DFT results

compound; space group; case; method; out-of-plane strain ε⊥ for the (001) orientation [%]
tetragonal ordered SrHf0.5Ti0.5O3; #123; -1.5% isotropic strain within the (001) plane; DFT-PBEsol; 0.770
tetragonal Pb2TiSnO6; #99; +1% isotropic strain within the (001) plane; DFT-PBEsol; -1.229
tetragonal Sr2RuNbO6; #87; +0.75% isotropic strain within the (001) plane; DFT-PBE; -0.497
tetragonal MoNi4; #87; +1% isotropic strain within the (001) plane; DFT-PBE; -1.246
tetragonal HfZrNbN3; #107; +0.8% isotropic strain within the (001) plane; DFT-PBE; -0.360
tetragonal HfWTe8; #89; -0.75% isotropic strain within the (001) plane; DFT-PBE; 0.191
Ba3TaTi2O9; P4/mmm; -2% biaxial strain in the (001) plane; DFT (r2SCAN); 1.604
tetragonal MoSiC2; #115; +1% isotropic strain within the (001) plane; DFT-PBEsol; -0.993
rutile (TiO2); -; -3% isotropic strain within the (001) plane; DFT-PBE; 2.175
Ba4Zr3SnO12; P4/mmm; +2% biaxial strain in the (001) plane; DFT-PBEsol; -0.998
GaAlWO6; P-421m; -1% biaxial strain in the (001) plane; DFT-PBE; 0.628
tetragonal LuOI; #129; +1% isotropic strain within the (001) plane; PBE+D3(BJ); -0.744